{"compound": "trirutile-type magnesium ditantalate", "system": "at 12 GPa", "method": "PBEsol", "remark": "without LO-TO splitting", "top zone-centre optical mode [1/cm]": 930}
{"compound": "orthorhombic RbKV₂F₁₀", "space_group": "Pmc2₁, No. 26", "method": "r2SCAN", "largest on-site spin moment [μB]": 0.960}
{"compound": "hexagonal ordered Hf₀.₅Zr₀.₅", "space_group": "P6̄m2, No. 187", "method": "PBEsol", "average DOS within approximately ±0.2 eV of the Fermi level [states/eV per atom]": 0.909, "average vF [10⁵ m/s]": 3.044}
{"compound": "Hf2GeSiO8", "space_group": "I-4", "system": "-3% uniaxial strain along [100]", "method": "PBEsol", "mean atomic volume [Å³/atom]": 9.9}